Simulation summary

v2-sregTM run on NbMo2ReS8 [Pmm2] finished: electronic density of states near the Fermi level (within about 0.4 eV) = 0.384 states/eV per atom
optB86b-vdW run on Fe4PtPd2Ni3 [P4mm] finished: electronic density of states near the Fermi level (within about 0.4 eV) = 1.010 states/eV per atom, spin polarisation near the Fermi level = -48.30 %, highest spin moment of any atom = 2.811 Bohr magnetons
TM run on Al8MgSr3 [No. 160], neutral vacant Mg site (VMg), periodic cell with 48 atoms finished: electronic density of states near the Fermi level (within about 0.4 eV) = 0.534 states/eV per atom
r2SCAN+SOC run on La2PtGe3 [Pmm2], Sr substituting for La (next to 8 Ge and 4 Pt), 1 in 8 finished: electronic density of states near the Fermi level (within about 0.4 eV) = 0.396 states/eV per atom
LDA run on FeRu2HfC [No. 10] finished: electronic density of states near the Fermi level (within about 0.4 eV) = 0.564 states/eV per atom
optB86b-vdW run on Hf4S3Se3Te2 [No. 8] (remark: doubtful) finished: electronic density of states near the Fermi level (within about 0.4 eV) = 0.184 states/eV per atom
r2SCAN run on CoFe6Mn [No. 139], neutral vacant Co site (VCo), periodic cell with 32 atoms finished: electronic density of states near the Fermi level (within about 0.4 eV) = 0.774 states/eV per atom, spin polarisation near the Fermi level = -58.00 %, total magnetic moment per cell = 83.49 Bohr magnetons, highest spin moment of any atom = 3.335 Bohr magnetons
LDA run on Pt4TiZr2Si4 [No. 71] finished: electronic density of states near the Fermi level (within about 0.4 eV) = 0.411 states/eV per atom
PBEsol run on AlZn4Au3Ca2 [No. 115], neutral antisite Al on the Au sublattice (AlAu) (8-fold site), periodic cell with 30 atoms finished: electronic density of states near the Fermi level (within about 0.4 eV) = 0.426 states/eV per atom
r2SCAN+SOC run on AuBaGe [No. 194], Ba-site Rb (RbBa), with 12.5% rubidium finished: electronic density of states near the Fermi level (within about 0.4 eV) = 0.646 states/eV per atom
HSE06 run on Al6MoTi [No. 123] finished: electronic density of states near the Fermi level (within about 0.4 eV) = 0.166 states/eV per atom
PBEsol run on ZrLaN2 [No. 166], neutral native N interstitial (N_i), periodic cell with 28 atoms finished: electronic density of states near the Fermi level (within about 0.4 eV) = 0.245 states/eV per atom
r2SCAN run on Ti5Ge3 [No. 193], Ge-site Li (LiGe), with 16.7% lithium finished: electronic density of states near the Fermi level (within about 0.4 eV) = 0.814 states/eV per atom
OFR2 run on Al11MgN8As4 [No. 8], dopants on nearby sites finished: electronic density of states near the Fermi level (within about 0.4 eV) = 0.091 states/eV per atom
r2SCAN+rVV10+SOC run on Ir2Ru4MoW [No. 38], neutral vacant Ir site (VIr), periodic cell with 32 atoms finished: electronic density of states near the Fermi level (within about 0.4 eV) = 0.743 states/eV per atom
HSE06 run on Ni2PdGe4 [No. 166], neutral vacant Ge site (VGe) (6-fold site), periodic cell with 28 atoms finished: electronic density of states near the Fermi level (within about 0.4 eV) = 0.288 states/eV per atom
PBEsol+SOC run on PaO2 [Fm-3m], Zr substituting for Pa, 1 in 8 finished: electronic density of states near the Fermi level (within about 0.4 eV) = 0.772 states/eV per atom
r2SCAN+SOC run on AlGa2Y6 [No. 189] finished: electronic density of states near the Fermi level (within about 0.4 eV) = 1.135 states/eV per atom
PBEsol run on WZrGe [No. 62], neutral He interstitial (He_i), periodic cell with 24 atoms finished: electronic density of states near the Fermi level (within about 0.4 eV) = 0.424 states/eV per atom
HSE06+D3(BJ) run on CuAs2Se [No. 156], Cu-site Li (LiCu), 1 of 9 replaced finished: electronic density of states near the Fermi level (within about 0.4 eV) = 0.395 states/eV per atom
mBEEF run on Mo3TiS6Se2 [No. 25], neutral vacant Mo site (VMo) (next to 6 S), periodic cell with 24 atoms (remark: doubtful: the cell, or its vacuum, may be too small for this result) finished: electronic density of states near the Fermi level (within about 0.4 eV) = 0.196 states/eV per atom
GFN1-xTB (tight binding) run on SnGe2Si5 [P3m1] finished: electronic density of states near the Fermi level (within about 0.4 eV) = 0.152 states/eV per atom
HSE06 run on Ti2Ni [Fd-3m], Sn substituting for Ni, 1 in 8 finished: electronic density of states near the Fermi level (within about 0.4 eV) = 0.572 states/eV per atom
HSE06 run on Mo2AsS2 [No. 2], neutral vacant As site (VAs), periodic cell with 30 atoms finished: electronic density of states near the Fermi level (within about 0.4 eV) = 0.229 states/eV per atom